RbCoO2 (space group P4/nmm) | r2SCAN+U+rVV10 | density: 4.84 g/cm³ | ΔE vs. competing phases: 5 meV atom⁻¹ [expt.: RbCoO2 (orthorhombic, Pbca): density 4.46 g/cm³ (powder, directly measured, not X-ray density)]
Mn4Co3Ir5Ga4 (space group P-43m) | r2SCAN meta-GGA | density: 12.74 g/cm³ | cohesive energy: 5.06 eV/atom | DOS at the Fermi level: 0.265 per eV per atom
La3BN4 (space group Pna21) | r2SCAN meta-GGA | density: 6.38 g/cm³ | ΔE vs. competing phases: 38 meV atom⁻¹ | cohesive energy: 6.16 eV/atom
RbMn3Co2In6 (space group P6/mmm) | r2SCAN meta-GGA | density: 6.92 g/cm³ | cohesive energy: 2.90 eV/atom | DOS at the Fermi level: 0.54 per eV per atom
Tl4TeO5 (space group P-1) | r2SCAN+rVV10 | density: 9.44 g/cm³ | ΔE vs. competing phases: 11 meV atom⁻¹ | cohesive energy: 3.59 eV/atom
PtCOI2 (space group C2/c) | r2SCAN+D4 | density: 5.44 g/cm³ | ΔE vs. competing phases: 96 meV atom⁻¹
K2Pd3Se4 (space group Fddd), no spin | r2SCAN meta-GGA | density: 5.10 g/cm³ | cohesive energy: 3.49 eV/atom
MnNb4N5 (space group Cm) | r2SCAN meta-GGA | density: 7.77 g/cm³ | ΔE vs. competing phases: 18 meV atom⁻¹ | cohesive energy: 6.47 eV/atom | DOS at the Fermi level: 0.15 per eV per atom
K2LiNi3O8 (space group R-3m) | r2SCAN+U | density: 3.80 g/cm³ | ΔE vs. competing phases: 112 meV atom⁻¹ | DOS at the Fermi level: 0.33 per eV per atom
Y6Fe9Co4Sb (space group I4/mcm) | r2SCAN meta-GGA | density: 6.41 g/cm³ | ΔE vs. competing phases: 34 meV atom⁻¹ | cohesive energy: 4.63 eV/atom | DOS at the Fermi level: 0.57 per eV per atom
FeSbTe (space group P21/c), no spin | r2SCAN meta-GGA | density: 8.29 g/cm³ | cohesive energy: 3.13 eV/atom [expt.: FeSbTe (arsenopyrite type, P21/c): density 7.97 g/cm³ (298 K, X-ray density)]
TlRa2TaO6 (space group Fm-3m) | r2SCAN meta-GGA | density: 10.04 g/cm³ | ΔE vs. competing phases: -59 meV atom⁻¹ | cohesive energy: 5.61 eV/atom
Lu2AgF7 (space group Cmc21) | r2SCAN meta-GGA | density: 6.77 g/cm³ | ΔE vs. competing phases: 50 meV atom⁻¹ | cohesive energy: 5.47 eV/atom
LuYFe3Co (space group P63mc) | r2SCAN meta-GGA | density: 8.43 g/cm³ | ΔE vs. competing phases: 47 meV atom⁻¹ | cohesive energy: 4.61 eV/atom | DOS at the Fermi level: 0.36 per eV per atom
lithium cyanate (space group I-4) | r2SCAN meta-GGA | density: 1.65 g/cm³ | cohesive energy: 5.27 eV/atom
Gd6FeBi2 (space group P-62m) | r2SCAN+rVV10 | density: 9.15 g/cm³ | ΔE vs. competing phases: -12 meV atom⁻¹ | cohesive energy: 4.54 eV/atom | DOS at the Fermi level: 0.63 per eV per atom
antiperovskite Mn3ZnC (space group Pm-3m) | DFT (PBE) | density: 6.97 g/cm³ | ΔE vs. competing phases: 49 meV atom⁻¹ | cohesive energy: 4.15 eV/atom | DOS at the Fermi level: 0.43 per eV per atom
pyrochlore yttrium dititanate (space group Fd-3m) | r2SCAN meta-GGA | density: 4.98 g/cm³ | ΔE vs. competing phases: 9 meV atom⁻¹ | cohesive energy: 7.05 eV/atom [expt.: density 5.03 g/cm³ (pyrochlore, directly measured density)]
CoRe2O8 (space group C2/m) | r2SCAN+rVV10 | density: 5.95 g/cm³ | ΔE vs. competing phases: -31 meV atom⁻¹ | cohesive energy: 5.65 eV/atom [expt.: CoRe2O8 (phase not stated): density 5.33 g/cm³]
Na2CdSe2 (space group Ibam) | DFT (PBEsol) | density: 4.07 g/cm³
KNdTiO4 (space group P4/nmm) | r2SCAN+rVV10 | density: 5.11 g/cm³ | ΔE vs. competing phases: -36 meV atom⁻¹
EuZnSbH (space group P4/nmm) | r2SCAN meta-GGA | density: 7.10 g/cm³ | ΔE vs. competing phases: -20 meV atom⁻¹ | cohesive energy: 2.79 eV/atom | DOS at the Fermi level: 0.17 per eV per atom
CdFeF4 (space group P2/c) | r2SCAN+U | density: 5.40 g/cm³ | ΔE vs. competing phases: 27 meV atom⁻¹
Hg2TiI6 (space group P-1) | vdW-DF3-opt2 | density: 6.33 g/cm³ | ΔE vs. competing phases: 47 meV atom⁻¹
NiPd2O4 (space group Fd-3m) | r2SCAN meta-GGA | density: 7.09 g/cm³ | ΔE vs. competing phases: 200 meV atom⁻¹ | cohesive energy: 4.00 eV/atom | DOS at the Fermi level: 0.46 per eV per atom
CaOs2O6 (space group P-31m) | r2SCAN meta-GGA | density: 7.35 g/cm³ | cohesive energy: 5.54 eV/atom
KFeGe2O6 (space group Fdd2) | r2SCAN+U | density: 3.23 g/cm³ | ΔE vs. competing phases: 97 meV atom⁻¹
Cu2CrCl5 (space group Cm) | DFT (PBE) | density: 3.40 g/cm³ | ΔE vs. competing phases: 42 meV atom⁻¹ | cohesive energy: 3.07 eV/atom
Y2Ni3Al4Si6 (space group I4/mmm) | DFT (PBE) | density: 4.34 g/cm³ | ΔE vs. competing phases: 66 meV atom⁻¹ | cohesive energy: 4.76 eV/atom | DOS at the Fermi level: 0.25 per eV per atom
CsW2O6 (space group Fd-3m) | r2SCAN+rVV10 | density: 7.25 g/cm³ | ΔE vs. competing phases: 27 meV atom⁻¹ | cohesive energy: 6.23 eV/atom | DOS at the Fermi level: 0.50 per eV per atom
Rb4AgAu4Zn (space group C2/m) | r2SCAN meta-GGA | density: 6.52 g/cm³ | cohesive energy: 2.30 eV/atom | DOS at the Fermi level: 0.25 per eV per atom
CdTi(BO3)2 (space group R-3) | r2SCAN meta-GGA | density: 4.57 g/cm³ | cohesive energy: 6.10 eV/atom